{"compound": "Gd3Pt13Pb2", "space_group": "Imm2", "method": "DFT-r2SCAN", "largest atomic magnetic moment [μB]": 7.02, "volume magnetization μ_0M [T]": 0.25, "spin polarization ratio at the Fermi energy (absolute value) [%]": 1, "ferromagnetic stabilization energy relative to the lowest competing magnetic order [meV per magnetic atom]": 0.0}